a LuTa electrode on a-HfO2 was studied in r2SCAN with HSE06 band edges (remark: a learned potential made the glass; doubtful), where its Schottky barrier Φp equals 4.515 eV.

a P-62m tantalum nitride (10-11)/I-43d bismuth germanate (110) stack was studied in r2SCAN+rVV10 with HSE06 band edges (remark: this method failed a lab check: a barrier's change between two metals on one substrate), where its Schottky barrier Φp equals 2.79 eV.

Within r2SCAN with HSE06 band edges, a largely disordered Zr3Ir electrode on a-Al2O3, with 7 O/nm² at the interface (remark: a learned potential made the glass; doubtful) is found to have a Schottky barrier Φp of 5.026 eV.

crystalline TiWN2 on amorphous ZrO2 with 7 O/nm² between them was studied in r2SCAN with HSE06 band edges (remark: a learned potential made the glass; doubtful), where its Schottky barrier Φp equals 2.778 eV.

crystalline WZrC2 on amorphous HfO2 was studied in r2SCAN with HSE06 band edges (remark: a learned potential made the glass; doubtful), where its Schottky barrier Φp equals 3.775 eV.

P63/mmc Re(10-10) on Cmc21 Bi2SiO5(110) was studied in r2SCAN+rVV10 with HSE06 band edges (remark: this method failed a lab check: a barrier's change between two metals on one substrate), where its Schottky barrier Φp equals 2.57 eV.

Within r2SCAN with HSE06 band edges, a crystalline PtW electrode on a-HfO2, with 7 O/nm² at the interface (remark: a learned potential made the glass; doubtful) is found to have a Schottky barrier Φp of 2.458 eV.

a crystalline Pt3Ag electrode on a-Al2O3, with 2 O/nm² at the interface was studied in r2SCAN with HSE06 band edges (remark: a learned potential made the glass; doubtful), where its Schottky barrier Φp equals 2.702 eV.